Calculated properties

## amorphous In-Ga mixed oxide with a molar In-to-Ga ratio of 1:2, O atom (bonded to 2 In and 1 Ga; 3.16 Å from the defect) at an O vacancy holding two H (charge +2; as one H on metal and a hydroxyl; the missing O was bonded to 1 In and 2 Ga; nearest metals Ga at 1.9 Å, In at 2.2 Å, Ga at 2.5 Å, Ga at 2.8 Å and Ga at 3.6 Å)
HSE06 on r2SCAN geometries results
remark: such values missed their lab check; a learned potential made the glass
¹⁷O quadrupole coupling C_Q (eQV_zz/h): 4.70 MHz

## amorphous Ga2O3, O atom (bonded to 3 Ga at 1.86 to 1.92 Å) (the lower in coupling of 2 such), defect-free, quenched sample 6
r2SCAN results
remark: such values missed their lab check; a learned potential made the glass
¹⁷O quadrupole coupling C_Q (eQV_zz/h): 5.72 MHz
η (EFG): 0.38

## amorphous In-Zn oxide (In:Zn = 1:1), O atom (bonded to 3 In and 1 Zn at 1.99 to 2.38 Å), defect-free, quenched sample 7
HSE06 on r2SCAN geometries results
remark: such values missed their lab check; a learned potential made the glass; the sign means little, as η is near 1
¹⁷O quadrupole coupling C_Q (eQV_zz/h): -2.15 MHz

## amorphous In-Ga-Zn oxide (In:Ga:Zn = 1:1:2), O atom (bonded to 2 In and 2 Zn; 2.58 Å from the defect) at an O vacancy with one H 2.1 Å away (charge -1; as H on metal; the missing O was bonded to 2 Ga and 1 Zn; the metals nearest to the vacant site are Ga at 1.4 Å, Ga at 1.4 Å, Zn at 2.1 Å, In at 3.1 Å and Zn at 3.1 Å)
LAK on r2SCAN geometries results
remark: such values missed their lab check; a learned potential made the glass; metals trap two of the electrons, and in HSE06 such forms are almost never as stable as charge +1
¹⁷O quadrupole coupling C_Q (eQV_zz/h): 1.56 MHz

## amorphous In-Zn mixed oxide with a molar In-to-Zn ratio of 1:2, O atom (bonded to 1 In and 3 Zn; 2.87 Å from the defect) at an O vacancy holding one H (charge +1; as H on metal; the missing O was bonded to 3 In and 2 Zn; nearest metals Zn at 1.9 Å, In at 2.1 Å, In at 2.5 Å, In at 2.7 Å and Zn at 2.7 Å)
r2SCAN results
remark: such values missed their lab check; a learned potential made the glass
¹⁷O quadrupole coupling C_Q (eQV_zz/h): 1.98 MHz
η (EFG): 0.41

## a-InGaZnO (In:Ga:Zn = 1:3:6), O atom (bonded to 1 In and 3 Zn; 2.81 Å from the defect) at an O vacancy with one H 3.6 Å away (charge -1; as H on metal; the missing O was bonded to 4 Zn; the metals nearest to the vacant site are Zn at 1.6 Å, In at 1.6 Å, Zn at 1.9 Å, Zn at 3.3 Å and Zn at 3.5 Å)
r2SCAN results
remark: such values missed their lab check; a learned potential made the glass; metals trap two of the electrons, and in HSE06 such forms are almost never as stable as charge +1
¹⁷O quadrupole coupling C_Q (eQV_zz/h): -1.53 MHz
η (EFG): 0.67

## amorphous In-Zn mixed oxide with a molar In-to-Zn ratio of 5:1, O atom (bonded to 4 In; 2.70 Å from the defect) at interstitial H (charge -1; as H on metal; nearest metals In at 1.8 Å, In at 2.2 Å, In at 2.8 Å, In at 3.0 Å and In at 3.3 Å)
HSE06 on r2SCAN geometries results
remark: such values missed their lab check; a learned potential made the glass; the structure isn't a minimum in HSE06; usually not the lowest form at this charge
¹⁷O quadrupole coupling C_Q (eQV_zz/h): 1.85 MHz

## amorphous In-Zn mixed oxide with a molar In-to-Zn ratio of 1:5, O atom (bonded to 2 In and 1 Zn at 1.95 to 2.06 Å), quenched sample no. 3, free of defects
HSE06 on r2SCAN geometries results
remark: such values missed their lab check; a learned potential made the glass
¹⁷O quadrupole coupling C_Q (eQV_zz/h): 5.63 MHz

## amorphous Ga-Zn oxide (Ga:Zn = 5:1), O atom (bonded to 3 Ga at 1.80 to 2.05 Å), defect-free, quenched sample 8
HSE06 on r2SCAN geometries results
remark: such values missed their lab check; a learned potential made the glass
¹⁷O quadrupole coupling C_Q (eQV_zz/h): -4.36 MHz

## amorphous Ga-Zn mixed oxide with a molar Ga-to-Zn ratio of 1:1, O atom (bonded to 2 Ga and 1 Zn at 1.83 to 1.96 Å), quenched sample no. 8, free of defects
HSE06 on r2SCAN geometries results
remark: such values missed their lab check; a learned potential made the glass; the sign means little, as η is near 1
¹⁷O quadrupole coupling C_Q (eQV_zz/h): 4.95 MHz

## amorphous Ga-Zn oxide (Ga:Zn = 2:1), O atom (bonded to 2 Ga and 1 Zn; 3.89 Å from the defect) at an O vacancy with one H 3.6 Å away (charge -1; as H on metal; the missing O was bonded to 2 Ga and 1 Zn; the metals nearest to the vacant site are Ga at 1.5 Å, Ga at 1.6 Å, Zn at 2.1 Å, Ga at 3.2 Å and Ga at 3.2 Å)
r2SCAN results
remark: such values missed their lab check; a learned potential made the glass; metals trap two of the electrons; includes a lasting rearrangement of the glass
¹⁷O quadrupole coupling C_Q (eQV_zz/h): 6.12 MHz
η (EFG): 0.34

## amorphous Ga-Zn mixed oxide with a molar Ga-to-Zn ratio of 1:5, O atom (bonded to 1 Ga and 3 Zn; to 1 Ga and 2 Zn without the defect; 3.10 Å from the defect) at an O vacancy (charge 0; the missing O was bonded to 4 Zn; nearest metals Zn at 1.3 Å, Zn at 1.7 Å, Zn at 1.8 Å, Zn at 2.9 Å and Zn at 3.5 Å)
LAK on r2SCAN geometries results
remark: such values missed their lab check; a learned potential made the glass; the sign means little, as η is near 1
¹⁷O quadrupole coupling C_Q (eQV_zz/h): -2.90 MHz